[DFT (r2SCAN)] FePd6In intermetallic (#123): resistivity times mean free path along worst axis = 14.8 ×10⁻¹⁶ Ω m², spin polarisation of current = 51 %
[DFT (r2SCAN)] MgMn2Pd5 (I4/mmm): resistivity times mean free path along worst axis = 24.5 ×10⁻¹⁶ Ω m²
[DFT (r2SCAN)] CrCo2Ni (P4/mmm): resistivity times mean free path along worst axis = 10.0 ×10⁻¹⁶ Ω m², spin polarisation of current = 55 %
[DFT (r2SCAN)] scandium ruthenium indium silicide Sc2Ru5InSi2 (#127): resistivity times mean free path along worst axis = 30.9 ×10⁻¹⁶ Ω m²